First-principles data

Calculations on the point defect Na_{Ge} in argutite (germanium dioxide) (1 out of 16) with SevenNet-0 (machine-learned potential) yield an energy of substitution of 7.31 eV. With r2SCAN, we obtain for Pb3SeTe2 (space group Pmmn, no. 59) a cell volume per atom of 33.1 Å^3/atom. Calculations on the Rb2PdH4(100) surface (space group I4/mmm, no. 139) (6.0-Å-thick slab) with PBEsol yield an electron affinity (EA) of 1.58 eV. With PBEsol, we obtain for the Ti5In(010) surface (space group Cmmm, no. 65) (12.5-Å-thick slab) a surface energy γ of 2.23 J m-2. With r2SCAN+D3(BJ), we obtain for a sheet of W2Se3Te (space group P2/m) (2 layers) an effective mass of electrons of 0.49 m_e. Calculations on the (11-20) surface of Sc2BiSe (space group R3m) (5.8 Å film) with PBEsol yield a work function Φ of 3.87 eV. With LDA, we obtain for the NbRh(100) surface (space group Pmma, no. 51) (20.4-Å-thick slab) a work function Φ of 4.53 eV. With PBEsol, we obtain for the (110) surface of MgCe (space group Pm-3m) (8.0 Å film) a surface energy γ of 1.00 J m-2.